DFT results

| Compound | Symmetry | Case | Method | Calculated band gap [eV] |
|---|---|---|---|---|
| Br2 F2 K1 Rb1 | Cmcm, orthorhombic | +1.5% biaxial strain in the (100) plane | hybrid DFT (HSE06) | 3.26 |
| Ru3Si | Fm-3m | - | DFT (r2SCAN) | 0.00 |
| Ge1 In1 Sb1 Te4 | R3m, rhombohedral | - | HSEsol+SOC | 0.27 |
| RbScO2 | P63/mmc | +2% uniaxial strain along [1-100], other dimensions held | CAM-B3LYP | 8.20 |
| LuIn3O4F4 | P1 | - | WC | 1.53 |
| Ag1 Br4 Co1 Cu1 | I4̄, tetragonal | +3% uniaxial strain along [110] | r2SCAN+rVV10 | 1.16 |
| Cu2 Sc3 Zr1 | P4/mmm, tetragonal | - | hybrid DFT (HSE06) | 0.00 |
| BaZn2GeSn | I4mm | - | hybrid DFT (HSE06) | 0.00 |
| Cd1 Cl2 O2 Sn2 | C2/m, monoclinic | - | DD-RSH-CAM | 3.55 |
| Cs4CdHgBr2 | Amm2 | - | HSEsol | 0.00 |
| Nb1 O3 Rb1 | R3m, rhombohedral | - | hybrid DFT (HSE06) | 4.00 |
| Ag1 Ti1 | P3̄m1, trigonal | 4 + 4 superlattice | hybrid DFT (HSE06) | 0.00 |